DFT results

Task: estimate the an independent-particle absorption spectrum (r2SCAN, shifted to HSE06's gap) result for Ba3 Ca1 Mg1 N6 Si2 (space group Cc) (gap: HSE06, wavelength: 589, thickness: 500).
Answer: calculated absorption onset relative to the band gap 0.47 eV, RI at 589 nm 2.35 and Δn at 589 nm 0.033

Q: What does an independent-particle absorption spectrum (r2SCAN+rVV10, shifted to HSE06's gap) give for LaDyO2Cl2 (space group P4/nmm) (gap: HSE06, wavelength: 420, thickness: 500) (remark: 4f levels left out)?
A: The calculated absorption onset relative to the band gap is 0.94 eV, the RI at 420 nm is 2.04 and the Δn at 420 nm is 0.030.

Task: estimate the an independent-particle absorption spectrum (r2SCAN, shifted to HSE06's gap) result for NaSr3SiS3 (space group Pban) (gap: HSE06, wavelength: 589, thickness: 500).
Answer: calculated absorption onset relative to the band gap 0.25 eV, RI at 589 nm 2.63 and Δn at 589 nm 0.217

Task: estimate the an independent-particle absorption spectrum (r2SCAN, shifted to HSE06's gap) result for ordered RbMgSb₀.₅As₀.₅ (space group P4mm) (gap: HSE06, wavelength: 589, thickness: 500).
Answer: calculated absorption onset relative to the band gap 0.13 eV, RI at 589 nm 3.04 and Δn at 589 nm 0.015

Task: estimate the an independent-particle absorption spectrum (r2SCAN, shifted to HSE06's gap) result for Ni1 O4 Zn2 (space group P4₁22) (gap: HSE06, wavelength: 589, thickness: 500).
Answer: calculated absorption onset relative to the band gap 0.12 eV, RI at 589 nm 3.21 and Δn at 589 nm 0.120

Q: What does an independent-particle absorption spectrum (r2SCAN, shifted to G0W0's gap) give for β-zinc tetraborate (gap: G0W0, wavelength: 193, thickness: 500)?
A: The calculated absorption onset relative to the band gap is 0.75 eV, the RI at 193 nm is 1.77 and the Δn at 193 nm is 0.027.

Q: What does an independent-particle absorption spectrum (r2SCAN, shifted to HSE06's gap) give for Hf1 O8 Sn3 (space group Pmmm) (gap: HSE06, wavelength: 589, thickness: 500)?
A: The calculated absorption onset relative to the band gap is 0.73 eV, the RI at 589 nm is 2.00 and the Δn at 589 nm is 0.088.

Q: What does an independent-particle absorption spectrum (r2SCAN+rVV10, shifted to HSE06's gap) give for Na2 S12 Zn11 (space group P4̄m2) (gap: HSE06, wavelength: 589, thickness: 500)?
A: The calculated absorption onset relative to the band gap is 0.21 eV, the RI at 589 nm is 2.35 and the Δn at 589 nm is 0.001.

Q: What does an independent-particle absorption spectrum (r2SCAN, shifted to HSE06's gap) give for Ca₃WO₆ (tricalcium tungstate) (space group R3) (gap: HSE06, wavelength: 589, thickness: 500)?
A: The calculated absorption onset relative to the band gap is 0.07 eV, the RI at 589 nm is 2.01 and the Δn at 589 nm is 0.022.

Q: What does r2SCAN+U give for Ca4 Ni3 O28 P8 V1 (space group P1) (gap: own, wavelength: 589, thickness: 500)?
A: The calculated absorption onset relative to the band gap is 0.15 eV, the calculated Kane energy parameter of the lowest vertical band-to-band transition is 0.00 eV, the RI at 589 nm is 1.74 and the Δn at 589 nm is 0.028.

Q: What does an independent-particle absorption spectrum (r2SCAN, shifted to HSE06's gap) give for As1 Nd1 O1 Zn1 (space group R3̄m) (gap: HSE06, wavelength: 589, thickness: 500) (remark: 4f levels left out)?
A: The calculated absorption onset relative to the band gap is 0.89 eV, the RI at 589 nm is 3.22 and the Δn at 589 nm is 0.038.

Task: estimate the an independent-particle absorption spectrum (r2SCAN, shifted to HSE06's gap) result for GaTe (space group R3m) (gap: HSE06, wavelength: 589, thickness: 500).
Answer: calculated absorption onset relative to the band gap 0.79 eV, RI at 589 nm 3.25 and Δn at 589 nm 0.206